Calculated properties

Co7Mn (P4/mmm), +1.2% biaxial strain in the (001) plane by PET-OMat-S (machine-learned potential) => energy relative to the unstrained cell 1.780 meV/atom, mean in-plane stress, positive in tension 2.110 GPa
CoFeLa2Si2 (P-4m2), -0.75% biaxial strain in the (001) plane by DFT-PBEsol => energy relative to the unstrained cell 1.374 meV/atom, mean in-plane stress, positive in tension -1.481 GPa
antimony telluride (Sb2Te3) (R-3m), +2% biaxial strain in the (0001) plane by SevenNet-0+D3(BJ) (machine-learned potential) => energy relative to the unstrained cell 3.281 meV/atom, mean in-plane stress, positive in tension 0.785 GPa
FeNi5 (P-3m1), -1.2% uniaxial strain along [0001] by PET-OMat-S (machine-learned potential) => energy relative to the unstrained cell 1.609 meV/atom, uniaxial stress, positive in tension -3.980 GPa
Ti2CaBaO6 (P4/mmm), +1.5% biaxial strain in the (001) plane by CHGNet 0.3.0+D3(BJ) (machine-learned potential) => energy relative to the unstrained cell 5.357 meV/atom, mean in-plane stress, positive in tension 4.512 GPa
NiPtCo6Fe6 (P4mm), -1.5% uniaxial strain along [100] by EAM (force field) => energy relative to the unstrained cell 0.615 meV/atom, uniaxial stress, positive in tension -1.140 GPa
hexagonal lithium iodate, +1% biaxial strain in the (0001) plane by PW91 => energy relative to the unstrained cell 0.755 meV/atom, mean in-plane stress, positive in tension 1.219 GPa
Bi2SbTe3 (P3m1), +1.2% uniaxial strain along [1-100] by PBE+D3(BJ) => energy relative to the unstrained cell 0.712 meV/atom, uniaxial stress, positive in tension 0.588 GPa
tungsten diselenide (WSe2), 2D sheet, +1.5% uniaxial strain in its plane, at right angles to a shortest lattice vector by GFN1-xTB (tight binding) => energy relative to the unstrained cell 2.823 meV/atom, uniaxial stress, positive in tension 1.854 N/m
AlB3N4 (P3m1), -1% biaxial strain in the (11-20) plane by DFT-PBE => energy relative to the unstrained cell 3.942 meV/atom, mean in-plane stress, positive in tension -8.002 GPa
Ba3AlAs3 (Cmce), +1.5% shear strain between [010] and [001] by MACE-MPA-0 (machine-learned potential) => energy relative to the unstrained cell 0.370 meV/atom, shear stress 0.239 GPa
BiSbTe3 (P2/m), +3% uniaxial strain along [010], other dimensions held by PBE+D3(BJ) (remark: doubtful) => energy relative to the unstrained cell 6.183 meV/atom